Calculated properties

BeZn3SeTe3 in Cm, (010) surface, 8.3 Å film; vdW-DF3-opt1; E_vac − E_CBM: 3.63 eV
tetragonal Au2Cu2SnSb in I4mm; DFT-HSE06; theoretical band gap: 0.00 eV
monoclinic Pt2AuAg8 in C2/m, (001) surface, 18.3 Å slab; HSEsol; theoretical band gap: 0.00 eV
hexagonal Mg6Y6PdPtAg2Al2 in P-6; HSEsol; near-Fermi-level density of states (DOS, window half-width ≈ 0.4 eV): 0.516 states/eV per atom
orthorhombic Ca5InGa2 in Fmmm, neutral Ca self-interstitial, 32-atom cell, chemical potentials of the pure elements; DFT-PBEsol; ΔEf: 0.79 eV
orthorhombic MoPtNi2 in Pnma, Al at the Pt position, on 1 of 8 sublattice sites; HSE12s; near-Fermi-level density of states (DOS, window half-width ≈ 0.4 eV): 0.514 states/eV per atom
Sr2HfTe4 in Pbam; DFT-PBEsol; bulk modulus B: 37 GPa
Mg2Sc2MnS6, (110)-oriented film, around 10 Å in thickness, indices relative to the ordered structure's axes, outermost S exchanged for Te; PBEsol+DMFT; largest local d moment surviving at long times in the paramagnet: 4.747 μB; maximum short-time (τ = 0) d-shell moment: 4.775 μB
orthorhombic ordered Cd0.2Zn0.8S in Imm2, (100) surface, 5.8 Å slab; HSEsol; E_vac − E_CBM: 3.41 eV
tetragonal SrScHfPt2 in I-4m2, (100) surface, 4.5 Å slab; DFT-HSE06; near-Fermi-level density of states (DOS, window half-width ≈ 0.2 eV): 0.719 states/eV per atom
antifluorite lithium oxide, Ge at the O position, on 1 of 16 sublattice sites; r2SCANh; theoretical maximum gap around the Fermi energy: 1.992 eV; theoretical energy of the lowest unoccupied state relative to the highest occupied state: 0.000 eV; net spin magnetic moment per cell: 2 μB; largest local magnetic moment (spin contribution): 0.723 μB; vs lab value: undoped Li2O (Fm-3m): band gap = 8.0 eV (single crystal)
tetragonal Au2Zn2In in P4/mbm, (100) surface, 3.9 Å slab; DFT-HSE06; theoretical band gap: 0.00 eV
ZnN6 in P1, In substituting for Zn, 1 in 4; DFT-r2SCAN; ΔE_sub: 1.51 eV
rhombohedral Ba4HfO6 in R-3c, Sb at the Hf position, on 1 of 4 sublattice sites; DFT-r2SCAN; a-axis length: 10.41 Å; c-axis length: 12.92 Å; average nearest-neighbor distance at the 6-coordinate dopant site: 2.189 Å; relative change in volume per atom: 0.469 %
monoclinic Ba4GeBr4 in C2/m; DFT-r2SCAN; a-axis length: 16.21 Å; length of lattice vector b: 4.836 Å; c-axis length: 11.73 Å
MgSeO4 in I-4, (100) surface, 10.8 Å film; DFT-PBEsol; E_vac − E_CBM: 4.94 eV
ilmenite-type zinc metatitanate in R-3, Co at the Zn position, on 1 of 8 sublattice sites; DFT-r2SCAN; ΔE_sub: 0.91 eV
Ru3PtGeSi3 in P4mm, (110) surface, 4.2 Å film; DFT-PBEsol; work function Φ: 4.99 eV
Cd4HgS4Se in Cm, (010) surface, 8.3 Å film; DFT-PBEsol; E_vac − E_CBM: 4.46 eV
tetragonal K2TlPO4 in I-42m; MS0 (remark: doubtful); harmonic mean of the directional hole effective masses: 5.085 m₀
wolframite-type nickel molybdate, Rh at the Ni position, on 1 of 4 sublattice sites; DFT-HSE06 (remark: not the ground state; doubtful: it includes the strain energy of another functional's geometry); ΔE_sub: 2.25 eV
Sb2AsTe2 in C2/m; HSE12s; theoretical band gap: 0.00 eV
triclinic Cu3Nb2O8 in P-1, W at the Nb position, on 1 of 4 sublattice sites; r2SCAN+D3(BJ) (remark: not the ground state; doubtful: it includes the strain energy of another functional's geometry); ΔE_sub: 1.57 eV
RhCo4Ga5 in P4/mmm, (110) surface, 4.1 Å film; DFT (LDA) (remark: doubtful: it includes the strain energy of another functional's geometry); surface energy γ: 2.09 J/m^2
orthorhombic Zn2CdHgAs8 in C222; r2SCAN+D3(BJ) (remark: doubtful: it includes the strain energy of another functional's geometry); mixing energy relative to ZnCdAs4 and ZnHgAs4 in the F222 structure: 0.134 meV/atom
hexagonal Y3NiIn3Sn2 in P-62m, (10-10) surface, 6.5 Å slab; PBEsol+DMFT; largest local d moment surviving at long times in the paramagnet: 0.049 μB; maximum short-time (τ = 0) d-shell moment: 1.005 μB; quasiparticle mass renormalization: 1.035
KAsSeO6 in P312, (11-20) surface, 7.3 Å film; DFT-r2SCAN; E_vac − E_CBM: 4.89 eV
LaCu2Sb2S2O4 in Fmmm; rVV10; near-Fermi-level density of states (DOS, window half-width ≈ 0.4 eV): 0.409 states/eV per atom
Hf4TiS10 in P-3m1, Nb substituting for Ti, 1 in 4; PBEsol+DMFT; largest local d moment surviving at long times in the paramagnet: 0.257 μB; maximum short-time (τ = 0) d-shell moment: 1.641 μB
rhombohedral Mg4Rh2AuCu in R-3m, In at the Mg position (14-fold site), on 1 of 16 sublattice sites; PET-OMAD-S (machine-learned potential); ΔE_sub: 0.00 eV
tetragonal MgFe4Sn6 in I-42m, (100) surface, 9.8 Å slab; DFT-PBEsol; near-Fermi-level density of states (DOS, window half-width ≈ 0.2 eV): 0.794 states/eV per atom; largest local magnetic moment (spin contribution): 2.369 μB
trigonal Ba3ScNb2O9 in P-3m1, neutral vacancy on the Ba sublattice (site 2 of 2), 45-atom cell, chemical potentials of the pure elements; DFT-r2SCAN; ΔEf: 3.17 eV